Compound & Space group & Functional & Remark & Result \\
\hline
Ni7Si & Fm-3m, No. 225 & DFT-r2SCAN & - & maximum local magnetic moment 0.87 Bohr magnetons; net magnetization 0.51 T; magnitude of the spin polarisation P at the Fermi energy 64 %; ferromagnetic stabilization energy relative to the lowest competing magnetic order 32 meV per magnetic atom \\
Al2La3 & P42/mnm, No. 136 & DFT-r2SCAN & the magnetic order is undecided & maximum local magnetic moment 0.46 Bohr magnetons; net magnetization 0.00 T; magnitude of the spin polarisation P at the Fermi energy 0.00 %; ferromagnetic stabilization energy relative to the lowest competing magnetic order -1 meV per magnetic atom \\
Tm4Mn4Sn7 & I4/mmm & DFT-r2SCAN & 4f moments left out & maximum local magnetic moment 3.75 Bohr magnetons; net magnetization 0.00 T; magnitude of the spin polarisation P at the Fermi energy 0.00 %; ferromagnetic stabilization energy relative to the lowest competing magnetic order -39 meV per magnetic atom \\
Cu2CoSiO5 & C2/m & r²SCAN+U & - & maximum local magnetic moment 2.61 Bohr magnetons; net magnetization 0.00 T; ferromagnetic stabilization energy relative to the lowest competing magnetic order -7 meV per magnetic atom \\
NiCu2SiO5 & P1, No. 1 & r²SCAN+U & - & maximum local magnetic moment 1.69 Bohr magnetons; net magnetization 0.23 T \\
MnFeCo6 & Amm2 & DFT-r2SCAN & - & maximum local magnetic moment 3.37 Bohr magnetons; net magnetization 2.27 T; magnitude of the spin polarisation P at the Fermi energy 59 %; ferromagnetic stabilization energy relative to the lowest competing magnetic order 140 meV per magnetic atom \\
VCs2Cl6 & Fm-3m, No. 225 & DFT-r2SCAN & - & maximum local magnetic moment 0.94 Bohr magnetons; net magnetization 0.00 T \\
Pr6N5 & C2/m, No. 12 & DFT-r2SCAN & 4f moments left out; the magnetic order is undecided & maximum local magnetic moment 0.02 Bohr magnetons; net magnetization 0.05 T; magnitude of the spin polarisation P at the Fermi energy 13 % \\
Co6Ta2B & Fm-3m, No. 225 & DFT-r2SCAN & the magnetic order is undecided & maximum local magnetic moment 0.59 Bohr magnetons; net magnetization 0.00 T; magnitude of the spin polarisation P at the Fermi energy 0.00 %; ferromagnetic stabilization energy relative to the lowest competing magnetic order -3 meV per magnetic atom \\
NiZnMg30O32 & P4/mmm, No. 123 & r²SCAN+U & the magnetic order is undecided & maximum local magnetic moment 1.69 Bohr magnetons; net magnetization 0.04 T; ferromagnetic stabilization energy relative to the lowest competing magnetic order 0.0 meV per magnetic atom \\
Ni4CuSe8 & F-43m, No. 216 & DFT-r2SCAN & - & maximum local magnetic moment 0.06 Bohr magnetons; net magnetization 0.01 T \\
Al2Y5Te2 & Cmce, No. 64 & DFT-r2SCAN & - & maximum local magnetic moment 0.38 Bohr magnetons; net magnetization 0.14 T; magnitude of the spin polarisation P at the Fermi energy 57 %; ferromagnetic stabilization energy relative to the lowest competing magnetic order 11 meV per magnetic atom \\